At the HSE06, on the structure from r2SCAN level, MgAl2Se4 in R-3m shows an ε∞ (HSE06) of 5.06.
At the r2SCAN+rVV10 level, Zr₂NS₂Cl in P3̄m1, no. 164 shows an average volume per atom of 20.2 Å3/atom.
At the LDA level, CoBe in Pm3̄m, no. 221 shows an attenuation length at a wavelength of 30.4 nm from time-dependent DFT of 21.6 nm, an attenuation length at a wavelength of 58.4 nm from time-dependent DFT of 6.7 nm, a R(30.4 nm) from TDDFT of 0.78 % and a R(58.4 nm) from TDDFT of 19.0 %.
At the r²SCAN level, Ca(OH)F in P2₁/m, no. 11 shows a formation energy per atom of -2.84 eV per atom.